Within r2SCAN, tetragonal Ca1 Y4 Zn5 in #123 is found to have a bulk elastic modulus of 58 GPa.

Within r2SCAN, cubic Cr3 Zn1 in #223 is found to have a calculated band gap of 0.0 eV.

Within r2SCAN, Co3ZnGa3 in Ia-3d is found to have a volume of 13 Å3/atom.

trigonal Co1 O6 Rh3 in #164 was studied in r2SCAN+U, where its crystal density equals 7.00 g/cm^3, its energy relative to competing phases equals 20 meV/atom and its density of states at the Fermi level equals 0.28 per eV per atom.